Na2TlAgCl6 (space group R3) | r2SCAN+rVV10 | me*: 0.64 m0
Ga3In2La3O12 (space group Ia-3d) | r2SCAN meta-GGA | me*: 0.36 m0
Li2VO2(PO4) (space group Pna21) | r2SCAN meta-GGA | me*: 10.00 m0
TlMnSbCl6 (space group P312) | r2SCAN+U+rVV10 | me*: 1.20 m0